According to r2SCAN+D3(BJ)-ATM, a Se_{N} center (next to 2 P) in wurtzite-derived Mg2PN3 (1/18 substitution) has a net spin moment of the cell of 1 μB and a largest spin moment on one atom of 0.096 μB. At the r2SCAN+D3(BJ) level, a sheet of Y2O2BrI (P4mm) (1 layer) shows an electron effective mass of 2.68 electron masses. At the PBEsol level, the (010) CuHf2Ge2 surface (C2/m) (film thickness 5.7 Å) shows a surface energy of 2.14 J/m². According to r2SCAN, Ca4Ag3Bi8 (P-4m2) has a density of states within about 0.4 eV of the Fermi level of 0.584 states/eV per atom. According to rev-vdW-DF2, a two-dimensional (2D) nanosheet of MoWS3Te (Pm) (2 ML) has an electron effective mass of 0.63 electron masses. According to HSE06, a neutral S-on-Ag antisite in NaAgGa2S4 (I-4) (32-atom cell) has a computed gap between filled and empty levels of 1.566 eV, a net spin moment of the cell of 1 μB and a largest spin moment on one atom of 0.416 μB. At the PBEsol level, the (11-20) Zn3CdSe3Te surface (P3m1) (film thickness 4.1 Å) shows a surface energy of 0.22 J/m². According to vdW-DF3-opt1, a (0001) film of V4Mo (about 9 Å thick ({111} on the underlying cubic axes)) has a density of states within about 0.2 eV of the Fermi level of 1.516 states/eV per atom. According to TM, the (10-10) ordered InP0.5Sb0.5 surface (P-3m1) (film thickness 3.4 Å) has a work function of 4.49 eV. According to PET-MAD-S 1.6 (machine-learned potential), a Sn_{Zn} center in ilmenite-type ZnGeO3 (R-3) (1/8 substitution) has a substitution energy of 2.73 eV. According to r2SCAN, the (100) Np surface (P4/nmm) (film thickness 4.6 Å) has a surface energy of 1.90 J/m². According to PBEsol, the (010) surface of Fe2Hf3Si4 (C2/m) (5.8 Å film) has a computed band gap of 0.00 eV. According to r2SCAN, NbFeF6 (Fm-3m) has a largest spin moment on one atom of 3.696 μB. According to rev-vdW-DF2, a sheet of Ni2AsSe2 (P63/mmc) (4 layers) has a work function of 5.40 eV. According to PET-OMat-S (machine-learned potential), MoMnGaC (P-3m1) has a volume of 12.3 Å³ per atom. According to r2SCAN+D3(BJ)-ATM, Ga2ZnAu2La (P-3m1) has a volume of 19.8 Å³ per atom. At the MGGAC level, Al2TiLa3O9 (Cmmm) shows a density of states within about 0.4 eV of the Fermi level of 0.162 states/eV per atom, a spin polarisation near the Fermi level of 66.98 % and a largest spin moment on one atom of 0.711 μB. According to r2SCAN, a neutral O_{i} center in Sn3HfO8 (Cm) (36 atoms per supercell, pure elements as reference) has a formation energy of 1.42 eV. According to PBEsol, ZnCu3 (P63/mmc) has a density of states within about 0.2 eV of the Fermi level of 0.265 states/eV per atom. At the PBEsol level, MgBa5 (P4/mmm) (remark: without LO-TO splitting) shows a highest zone-center phonon of 160 cm⁻¹. According to HSE06, a Nb_{Al} center in Al2Ru (I4/mmm) (1/18 substitution) (remark: doubtful) has a net spin moment of the cell of 0.250 μB and a largest spin moment on one atom of 0.092 μB. At the HSE06 level, the (111) RhCa2 surface (Fm-3m) (film thickness 15.7 Å) shows a work function of 2.63 eV. At the r2SCAN level, SnMg2SiAs4 (I-4) shows a volume of 25.4 Å³ per atom. At the HSE06 level, Zr6Fe3Al8Ni (P-1) (far pair) (remark: not the ground state) shows a density of states within about 0.4 eV of the Fermi level of 0.463 states/eV per atom, a spin polarisation near the Fermi level of 22.48 %, a net spin moment of the cell of 9.324 μB and a largest spin moment on one atom of 3.210 μB.